Simulation summary

NiSi [Pnma], Ge-O pair (Ge on Si's site and O off-centre on a vacant Ni site), MnP type structure, 96-site supercell, 4.58 Å apart, on lattice sites 4.04 Å apart, sharing no host neighbours, O beside 3 Si / RPBE on rescaled r²SCAN geometries (remark: not checked against measurements; may include binding to the vacancy beside O) / binding energy (positive for attraction): 0.009 eV